DFT results

At the ωB97M-V/C-PCM//B3LYP-D4 level, the aqueous oxidation of the Si-Ge bond of SiH(GeH3)(SiH3)-GeH3 (a cluster model of SiGe) by H2O2 (3 further explicit waters, etchant at 1 mol/L, multistep oxidation) (remark: this method missed its lab check; in ωB97M-V/SMD it lies below a neighboring minimum, so is no barrier from that side) shows a Gibbs energy change at 25 °C on going from the separated reactants to transition state 1 (Si-O formation accompanied by 2 H transfers) of 111.3 kJ/mol.
At the rev-vdW-DF2 level, the dissociation of adsorbed AlHI2 into adsorbed AlHI and I on the Al/Rh-terminated RhAl(110) surface (remark: this method puts whole depositions too far uphill; a bond is so stretched that an adsorbate may be little more than its pieces) shows an energy change of the surface reaction, each species adsorbed on its own of -0.43 eV.
At the r2SCAN+rVV10 level, an N atom (bonded to 2 C and Hf, and to Hf of the surface; N-C 1.48 to 1.49 Å, N-Hf 2.35 Å, N-surface Hf 2.16 Å) of intact adsorbed Hf(NMe2)4 on fluorinated monoclinic HfO2(-111), with 18.3 F per nm² (coverage 0.76 per nm²) (remark: the surface is metastable, as it has a lower form; a bond of the surface opens) shows a height above the topmost non-hydrogen atom of the adsorbate-free surface of 1.2 Å.
According to harmonic transition-state theory on optB88-vdW//rev-vdW-DF2, the loss of one N atom from adsorbed CH3C(CH2)(CH3)N to the Mo(110) surface, leaving CH3C(CH2)CH3* and N* (remark: the same calculation in rev-vdW-DF2 missed its lab check on barriers) has a decadic logarithm of the forward rate coefficient in s⁻¹ at 200 °C of 6.8, a decadic logarithm of the forward rate coefficient in s⁻¹ at 300 °C of 7.9, a decadic logarithm of the forward rate coefficient in s⁻¹ at 400 °C of 8.8 and a log10 of the reverse rate coefficient in s⁻¹ per surface site at 300 °C, for unit coverages of the reacting species of 3.6.
According to harmonic transition-state theory on RPBE//rev-vdW-DF2, the surface step CCH2CH2C* + O* → CCH2CHC* + OH* on the (0001) face of ruthenium has a log10 of the forward rate coefficient in s⁻¹ per surface site at 200 °C, for unit coverages of the reactants of -3.7, a log10 of the forward rate coefficient in s⁻¹ per surface site at 300 °C, for unit coverages of the reactants of -0.9, a log10 of the forward rate coefficient in s⁻¹ per surface site at 400 °C, for unit coverages of the reactants of 1.2 and a log10 of the reverse rate coefficient in s⁻¹ per surface site at 300 °C, for unit coverages of the reacting species of 4.4.
At the r²SCAN level, a Zn atom (bonded to 4 O; 3.07 Å from the defect) at an O vacancy holding one H (charge -1; as H on metal; the missing O was bonded to 2 In, 1 Ga and 1 Zn; nearest metals Zn at 1.6 Å, Ga at 2.2 Å, In at 2.4 Å, Ga at 3.1 Å and In at 3.3 Å) in amorphous InGaZnO4 (remark: not checked against measurements; a learned potential made the glass; metals trap two of the electrons, and in HSE06 such forms are almost never as stable as charge +1; without the cell's charged background, about 0.2 eV higher per unit of positive charge; with the core hole its sign may differ) shows an initial-state Zn 1s core-level binding energy shift relative to the Zn average in the defect-free film of -0.10 eV and a ΔEB(Zn 1s, initial state) with respect to the same site in the defect-free cell of -0.02 eV.
According to PBEsol ΔSCF on r2SCAN+rVV10 geometries, an O atom (in C3H7O; bonded to C, and to Al of the surface) of reacted iPrOH (split into C3H7O (on Al) and H (on N)) on clean AlN(10-10) slab (θ = 1.08 nm⁻²) (remark: its lab check passed, but had no case like this; other products may be lower) has an O 1s core ionization energy (relative to the vacuum level of the surface with no adsorbate, calibrated using one experimental peak) of 535.56 eV.
At the r2SCAN ΔSCF level, a zirconium atom occupying a silicon lattice site adjacent to a boron atom occupying a silicon lattice site in alpha-quartz SiO2 (space group P3_221, #154) (charge -1, atom: B with 4 O at 1.46 to 1.49 Å, part of the defect) (remark: such values missed their lab check, which had only other elements) shows a B 1s core-level binding energy shift relative to substitutional B on the Si site in charge state -1 of -0.37 eV, an initial-state term of ΔEB(B 1s) (reference: B on the Si site, defect charge -1) of -0.19 eV and a core-hole screening contribution to the B 1s binding-energy shift with respect to substitutional B_Si with charge -1 of -0.18 eV.
At the HSE06 on r2SCAN geometries level, an O atom (bonded to 2 In, 1 Ga and 1 Zn at 1.91 to 2.30 Å) in a-In–Ga–Zn–O with cation ratio In:Ga:Zn = 2:1:2 (defect-free quenched configuration #3) (remark: such values missed their lab check; a learned potential made the glass) shows a C_Q (e²qQ/h) of ¹⁷O of -1.99 MHz.
According to r2SCAN (VASP), Ga_Si at the ISF on the (111) plane in cubic Si (space group Fd-3m, #227) (q = 0, impurity together with the carrier it contributes, as at high dopant concentration) (remark: not checked against measurements; may be wrong, to judge by measurements) has an E_seg at the site nearest the fault plane, negative for binding of -0.119 eV.
According to scalar-relativistic MP2, the Ag + Ag system (two neutral atoms in free space) (lowest-energy electronic solution found, head-on encounter, energy as ECM) (remark: not checked against measurements) has a closest-approach distance at 1 eV of 1.964 Å, a closest-approach distance at 3 eV of 1.871 Å, a closest-approach distance at 10 eV of 1.694 Å, a closest-approach distance at 30 eV of 1.478 Å and a closest-approach distance at 100 eV of 1.206 Å.
According to LAK on r2SCAN geometries, an O atom (bonded to 1 In and 3 Zn; 3.13 Å from the defect) at an O vacancy holding two H (charge 0; as two H on metals; the missing O was bonded to 1 In, 1 Ga and 1 Zn; nearest metals Ga at 2.2 Å, Zn at 2.2 Å, In at 2.3 Å, Zn at 3.3 Å and Zn at 3.5 Å) in a-In–Ga–Zn–O with cation ratio In:Ga:Zn = 1:3:6 (remark: such values missed their lab check; a learned potential made the glass) has a C_Q (e²qQ/h) of ¹⁷O of -1.91 MHz.